Simulation summary

C_Si near the 4H-SiC(11-20)/SiO2 interface, z = 0.6 Å into a-SiO2 (z = 0 at interface 2), bonding neighbors: 1 C, 3 O / DFT-HSE06 (remark: one site in one model; involves a charge that breaks a bond of the interface's own; its depth differs with its charge; this method missed its lab check) / E_t − E_v (-1/-2), 4H-SiC: 2.81 eV / energy of the 4H-SiC CBM above the -1/-2 transition level: 0.33 eV / -1/-2 trap level above the valence band edge of amorphous SiO2: 4.93 eV / thermodynamic transition level (-1/-2), energy below the conduction band minimum of amorphous SiO2: 2.54 eV